Calculated properties

With PBEsol, we obtain for barium mercury silicide (Ba4HgSi) (space group P21/m, no. 11) a crystallographic density Dx of 5.68 g/cc, a formation energy with respect to competing phases of 33 meV per atom and an electronic density of states at the Fermi level N(EF) of 0.93 per eV per atom.
With r²SCAN+U, we obtain for tantalum vanadium oxide (Ta2VO6) (space group P42/mnm, no. 136) a crystallographic density Dx of 8.09 g/cc and a formation energy with respect to competing phases of -60 meV per atom.
Calculations on TiO2 (titanium dioxide) (space group C2/m, no. 12) with r2SCAN yield a crystallographic density Dx of 3.22 g/cc, a formation energy with respect to competing phases of 40 meV per atom and an energy of cohesion of 6.74 eV/atom. Measurements on TiO2 (phase not stated) find a cohesive energy of 436 kcal/mol (298 K). Measurements on TiO2 (rutile, P42/mnm) find a density of 4260 kg/m³ (298 K).
Calculations on As3Cl7 (space group P-1) with rev-vdW-DF2 yield a crystallographic density Dx of 2.53 g/cc and a formation energy with respect to competing phases of 77 meV per atom.
Calculations on GdBO3 (space group C2/c) with r2SCAN yield a crystallographic density Dx of 6.34 g/cc, a formation energy with respect to competing phases of -76 meV per atom and an energy of cohesion of 7.06 eV/atom.
Calculations on iron platinum oxide (FePt3O6) (space group Cmmm, no. 65) with r²SCAN+U yield a crystallographic density Dx of 10.85 g/cc and a formation energy with respect to competing phases of 11 meV per atom.
Calculations on Ba2BrIK4Se6Y2 (space group Pm, no. 6) with r2SCAN yield a crystallographic density Dx of 4.00 g/cc, a formation energy with respect to competing phases of 63 meV per atom and an energy of cohesion of 4.12 eV/atom.
Calculations on yttrium copper silicide (YCu6Si2) (space group P4/mmm, no. 123) with r2SCAN yield a crystallographic density Dx of 7.04 g/cc, a formation energy with respect to competing phases of 40 meV per atom, an energy of cohesion of 4.40 eV/atom and an electronic density of states at the Fermi level N(EF) of 0.33 per eV per atom.
Calculations on Ga2AlV3O12 (space group P-1) with r2SCAN yield a crystallographic density Dx of 4.92 g/cc, a formation energy with respect to competing phases of 45 meV per atom and an energy of cohesion of 5.65 eV/atom.
With r²SCAN+rVV10, we obtain for GeTe2 (germanium ditelluride) (space group I-42d, no. 122) a crystallographic density Dx of 5.36 g/cc, a formation energy with respect to competing phases of 25 meV per atom and an energy of cohesion of 3.04 eV/atom.
With r2SCAN, we obtain for barium palladium antimonide (BaPd5Sb4) (space group I-4, no. 82) a crystallographic density Dx of 7.97 g/cc, a formation energy with respect to competing phases of 86 meV per atom, an energy of cohesion of 3.84 eV/atom and an electronic density of states at the Fermi level N(EF) of 0.41 per eV per atom.
Calculations on Pd3P4S2 (space group P21/c) with r²SCAN+rVV10 yield a crystallographic density Dx of 5.30 g/cc, a formation energy with respect to competing phases of 10 meV per atom and an energy of cohesion of 4.23 eV/atom.
Calculations on Ti3Re (space group Fm-3m) with r2SCAN yield a crystallographic density Dx of 8.57 g/cc, a formation energy with respect to competing phases of 39 meV per atom, an energy of cohesion of 5.63 eV/atom and an electronic density of states at the Fermi level N(EF) of 1.07 per eV per atom.
Calculations on NbMoCH (space group P4/mmm, no. 123) with r2SCAN yield a crystallographic density Dx of 8.22 g/cc, a formation energy with respect to competing phases of 133 meV per atom, an energy of cohesion of 5.76 eV/atom and an electronic density of states at the Fermi level N(EF) of 0.41 per eV per atom.
With r²SCAN+rVV10, we obtain for sodium tin chloride (Na3SnCl7) (space group Cm, no. 8) a crystallographic density Dx of 2.31 g/cc, a formation energy with respect to competing phases of 73 meV per atom and an energy of cohesion of 3.14 eV/atom.
With r2SCAN, we obtain for the Fe-Ni compound FeNi2 (space group Immm, no. 71) a crystallographic density Dx of 8.78 g/cc, a formation energy with respect to competing phases of 37 meV per atom, an energy of cohesion of 4.73 eV/atom and an electronic density of states at the Fermi level N(EF) of 0.63 per eV per atom. When FeNi2 (awaruite, Pm-3m) is measured, the density is 8.1 g/cm³ (natural mineral, specific gravity, minor Co, S and SiO2).
With r2SCAN, we obtain for Mg5O6 (space group I4/mmm, no. 139) a crystallographic density Dx of 3.40 g/cc, a formation energy with respect to competing phases of 204 meV per atom and an energy of cohesion of 4.83 eV/atom.
With r²SCAN+U, we obtain for BaLaMoO6Tc (space group Pc, no. 7) a crystallographic density Dx of 7.05 g/cc and a formation energy with respect to competing phases of 25 meV per atom.
With r2SCAN, we obtain for tungsten rhenium carbide (W2ReC3) (space group P-6m2, no. 187) a crystallographic density Dx of 15.92 g/cc, a formation energy with respect to competing phases of 66 meV per atom, an energy of cohesion of 7.79 eV/atom and an electronic density of states at the Fermi level N(EF) of 0.21 per eV per atom.
Calculations on In4K3Na3O12Sc2 (space group C2/m, no. 12) with r2SCAN yield a crystallographic density Dx of 4.88 g/cc and a formation energy with respect to competing phases of 21 meV per atom.
With r2SCAN, we obtain for lithium magnesium mercury silicide (LiMg4HgSi) (space group P4/mmm, no. 123) a crystallographic density Dx of 3.98 g/cc, a formation energy with respect to competing phases of 39 meV per atom, an energy of cohesion of 2.15 eV/atom and an electronic density of states at the Fermi level N(EF) of 0.18 per eV per atom.
With r²SCAN+rVV10, we obtain for FeSbSe (space group P21/c, no. 14) a crystallographic density Dx of 7.99 g/cc, a formation energy with respect to competing phases of 81 meV per atom and an energy of cohesion of 3.65 eV/atom. Measurements on it find a density of 7.65 g/cm³ (arsenopyrite type, 298 K, X-ray density).
Calculations on Be10O16Si3 (space group P-4, no. 81) with r2SCAN yield a crystallographic density Dx of 3.08 g/cc, a formation energy with respect to competing phases of 96 meV per atom and an energy of cohesion of 6.24 eV/atom.
With r2SCAN, we obtain for NbO8Se2Y (space group Cmce, no. 64) a crystallographic density Dx of 4.77 g/cc, a formation energy with respect to competing phases of -15 meV per atom and an energy of cohesion of 5.33 eV/atom.
Calculations on InSbTe (space group Pnma) with rev-vdW-DF2 yield a crystallographic density Dx of 5.98 g/cc and a formation energy with respect to competing phases of 22 meV per atom.
With r2SCAN, we obtain for B2 HfRu a crystallographic density Dx of 13.77 g/cc, a formation energy with respect to competing phases of -289 meV per atom, an energy of cohesion of 7.19 eV/atom and an electronic density of states at the Fermi level N(EF) of 0.17 per eV per atom.
With r2SCAN, we obtain for sodium nickel aluminum oxide (NaNi2AlO6) (space group C2/m, no. 12) a crystallographic density Dx of 3.88 g/cc and an energy of cohesion of 4.83 eV/atom.
With r²SCAN+rVV10, we obtain for Sc3Si2B4 (space group P-62m) a crystallographic density Dx of 3.61 g/cc, a formation energy with respect to competing phases of 11 meV per atom, an energy of cohesion of 6.07 eV/atom and an electronic density of states at the Fermi level N(EF) of 0.20 per eV per atom.
Calculations on AlFeGeMg3O8 (space group R3m, no. 160) with r²SCAN+U yield a crystallographic density Dx of 4.23 g/cc and a formation energy with respect to competing phases of 52 meV per atom.
Calculations on Y3Sc2Al3O12 garnet with r2SCAN yield a crystallographic density Dx of 4.46 g/cc, a formation energy with respect to competing phases of -14 meV per atom and an energy of cohesion of 6.97 eV/atom.
Calculations on cerium hafnium oxide (CeHf7O16) (space group P-42m, no. 111) with r2SCAN yield a crystallographic density Dx of 7.87 g/cc, a formation energy with respect to competing phases of 71 meV per atom and an energy of cohesion of 7.64 eV/atom.
With r²SCAN+U, we obtain for sodium neptunium oxide (NaNpO4) (space group C2/m, no. 12) a crystallographic density Dx of 6.23 g/cc.